Calculated properties

Task: estimate the HSE06 result for fluorine replacing nitrogen (F_N) (site 1 of 2) in CN₂Zr₃ [No. 187] (1/12 substitution) (remark: doubtful: the average over energy may be far from the value at the Fermi level itself, and can even change the other way).
Answer: density of states within about 0.4 eV of the Fermi level 0.215 states/eV per atom

Task: estimate the LDA result for ordered Zr₀.₅Ti₀.₅Se₂ [No. 10].
Answer: density of states within about 0.4 eV of the Fermi level 0.309 states/eV per atom

Task: estimate the HSE06 result for gallium replacing tin (Ga_Sn) (site 1 of 2) in AuIn₃Ni₆Sn₂ [No. 25] (1/4 substitution).
Answer: density of states within about 0.4 eV of the Fermi level 0.415 states/eV per atom

Q: What does vdW-DF3-opt2 give for AlCuGa₂Sr [No. 119]?
A: The density of states within about 0.4 eV of the Fermi level is 0.373 states/eV per atom.

Task: estimate the rVV10 result for HfPtTe₈Zr₂ [No. 156].
Answer: density of states within about 0.4 eV of the Fermi level 0.323 states/eV per atom

Task: estimate the BLYP result for Ti2TaNbAl10Hg2 [Pmm2] (far pair).
Answer: density of states within about 0.4 eV of the Fermi level 0.513 states/eV per atom

Q: What does BEEF-vdW give for phosphorus replacing sulfur (P_S) (site 3 of 4) in Nb₂ReS₈Ta [No. 44] (1/16 substitution)?
A: The density of states within about 0.4 eV of the Fermi level is 0.405 states/eV per atom.

Q: What does rMS-RPBEl give for a neutral vacancy on the antimony sublattice (V_Sb) in BaCaSb [No. 129] (24-atom supercell)?
A: The density of states within about 0.4 eV of the Fermi level is 1.150 states/eV per atom.

Q: What does LDA give for InN₂SbTi₄ [No. 187]?
A: The density of states within about 0.4 eV of the Fermi level is 0.605 states/eV per atom.

Q: What does optB88-vdW give for lead replacing tin (Pb_Sn) (site 4 of 4) in Ag₉Cu₃Sn₄ [No. 6] (1/8 substitution) (remark: doubtful)?
A: The density of states within about 0.4 eV of the Fermi level is 0.293 states/eV per atom.

Task: estimate the PBEsol result for a neutral vacancy on the chromium sublattice (V_Cr) in CrMnNb₂ [No. 123] (32-atom supercell).
Answer: density of states within about 0.4 eV of the Fermi level 0.809 states/eV per atom

Task: estimate the r2SCAN+SOC result for Nb₅Ru₆Ta [No. 71].
Answer: density of states within about 0.4 eV of the Fermi level 0.666 states/eV per atom

Task: estimate the PBEsol result for a neutral vacancy on the tellurium sublattice (V_Te) (next to 1 Cu and 2 Pt) in CuPtTe₄ [No. 10] (48-atom supercell).
Answer: density of states within about 0.4 eV of the Fermi level 0.517 states/eV per atom

Q: What does r2SCAN give for gallium replacing tin (Ga_Sn) (site 2 of 2) in AgSb₃Sn₂ [No. 9] (1/12 substitution)?
A: The density of states within about 0.4 eV of the Fermi level is 0.190 states/eV per atom.

Q: What does r2SCAN give for a neutral Co vacancy in CoPt2Ni2 [R3m] (35-atom cell)?
A: The density of states within about 0.4 eV of the Fermi level is 0.887 states/eV per atom, the spin polarisation near the Fermi level is -58.47 %, the net spin moment of the cell is 27.47 μB and the largest spin moment on one atom is 2.181 μB.

Task: estimate the SCAN result for IrRu₄ [No. 187].
Answer: density of states within about 0.4 eV of the Fermi level 0.771 states/eV per atom